r²SCAN gives Co$_{5}$AlCu (I4mm) (+1.6% biaxial strain in the (001) plane, other dimensions held) a density of states within about 0.2 eV of the Fermi level of 0.607 states/eV per atom, a spin polarisation near the Fermi level of -54.50 % and a largest spin moment on one atom of 1.935 μB. r2SCAN+D3(BJ) predicts that Ta3TeSe5 (Cm) (remark: doubtful) has a density of states within about 0.2 eV of the Fermi level of 0.396 states/eV per atom. GGA-PBEsol gives NiPd$_{2}$Fe (P4/mmm) a density of states within about 0.2 eV of the Fermi level of 0.839 states/eV per atom, a spin polarisation near the Fermi level of -64.34 %, a shear modulus (Hill average) of 87.42 GPa, a Young's modulus (Hill average) of 229.4 GPa, an elastic constant C11 of 284.1 GPa and an elastic constant C12 of 160.2 GPa. HSE predicts that TaTi$_{2}$Cr$_{4}$Mo (Pmmm) has a density of states within about 0.2 eV of the Fermi level of 0.744 states/eV per atom.